First-principles data

Mg2ZnAl [Cm] by r2SCAN → interband imaginary permittivity ε″ at 0.5 eV 130, interband imaginary permittivity ε″ at 0.75 eV 74, interband imaginary permittivity ε″ at 1 eV 57, interband imaginary permittivity ε″ at 1.25 eV 52, interband imaginary permittivity ε″ at 1.5 eV 39, interband imaginary permittivity ε″ at 2 eV 17
NaLa2TaO6 [P21/c] by r2SCAN → per-atom electron population of the occupied La(5d) states 1.1, La 5d-band center vs. VBM (occupied states) -2.21 eV, per-atom electron population of the occupied La(4f) states 0.2, La 4f-band center vs. VBM (occupied states) -1.26 eV, per-atom electron population of the occupied Ta(5d) states 2.3, Ta 5d-band center vs. VBM (occupied states) -3.12 eV
tetragonal AgMnOS [P4/nmm, tetragonal] by r2SCAN → principal EFG component Vzz at the Ag site 5.81 ×10²¹ V/m², Ag-site field-gradient asymmetry parameter 0.00, principal EFG component Vzz at the Mn site -2.98 ×10²¹ V/m², Mn-site field-gradient asymmetry parameter 0.00, Mn quadrupolar coupling magnitude 23.8 MHz, highest pure quadrupole resonance frequency of manganese 7.14 MHz
tetragonal Sc5Ru4Pb [P4/mmm, tetragonal] by r2SCAN → closest Sc–Ru contact distance 2.69 Å, closest Sc–Pb contact distance 3.21 Å
rhombohedral Ti8C4O3N [R-3m, rhombohedral] by r2SCAN → width of the hyperbolic region 0.18 eV, average interband ε₂ between 800 and 2500 nm 15
tetragonal Nb2WMn [P4/mmm, tetragonal] by r2SCAN → optical reflectivity R at 450 nm 56 %, optical reflectivity R at 550 nm 62 %, optical reflectivity R at 633 nm 64 %, optical reflectivity R at 650 nm 65 %
tetragonal SrMoNiP2 [I-4m2, tetragonal] by r2SCAN → density of states at the Fermi level 0.38 per eV per atom
C14 Laves phase YbMg2 by r2SCAN → ytterbium 5d density of states at the Fermi energy per eV per ytterbium atom 0.90, ytterbium 4f density of states at the Fermi energy per eV per ytterbium atom 1.04
monoclinic BaNi2 [P2_1/m, monoclinic] by r²SCAN+rVV10 → magnetic moment per atom 0.4 μB/atom
monoclinic Sc2MnFeGe2C [Cm, monoclinic] by r2SCAN → scandium 3d density of states at the Fermi energy per eV per scandium atom 0.43, manganese 3d density of states at the Fermi energy per eV per manganese atom 0.58, iron 3d density of states at the Fermi energy per eV per iron atom 0.51, germanium 4s density of states at the Fermi energy per eV per germanium atom 0.011, germanium 4p density of states at the Fermi energy per eV per germanium atom 0.21, carbon 2p density of states at the Fermi energy per eV per carbon atom 0.14
monoclinic LaPS4 [P2_1/c, monoclinic] by r²SCAN+rVV10 → mh* (DOS) 2.7 mₑ, valence-band effective DOS at room temperature 1.1e+20 cm⁻³, energy separation between the two highest valence bands 0.00 eV
triclinic Rb2MgPu3O12 [P-1, triclinic] by r²SCAN+U → per-atom electron population of the occupied Rb(4p) states 6.0, Rb 4p-band center vs. VBM (occupied states) -9.80 eV, per-atom electron population of the occupied Pu(6d) states 1.6, Pu 6d-band center vs. VBM (occupied states) -3.75 eV, per-atom electron population of the occupied Pu(5f) states 4.8, Pu 5f-band center vs. VBM (occupied states) -2.21 eV